DFT results

Within r²SCAN, hexagonal CeAgSi (space group P6₃mc) is found to have a calculated band gap of 0.00 eV. trigonal TiCo₂Sn₂ (space group P3̄m1) was studied in r²SCAN, where its magnetic moment equals 0.00 μB per atom. Within HSE, LiTaOCl4 (space group C2/m) is found to have a calculated band gap of 3.84 eV. Within r²SCAN, monoclinic AgTi₂S₄ (space group C2/c) is found to have a volume of 19.0 Å³ per atom. Within r²SCAN, orthorhombic sodium tetrachloromercurate(II) (space group Imma) is found to have a density of 3.63 g/cm³, an energy above competing phases of 19 meV/atom and a cohesive energy of 2.64 eV/atom. orthorhombic SrCoRh₂Pd₂ (space group Cmmm) was studied in r²SCAN, where its density equals 8.95 g/cm³, its cohesive energy equals 4.39 eV/atom and its states at Fermi level equals 0.798 per eV per atom. orthorhombic TaSF₃ (space group Immm) was studied in HSE, where its calculated band gap equals 2.69 eV. hexagonal KCuTe (space group P6₃/mmc) was studied in an optimally tuned hybrid (PBE-based, with a spin-orbit correction), where its calculated excess of the least direct gap over the band gap, by the optimally tuned hybrid equals 0.00 eV.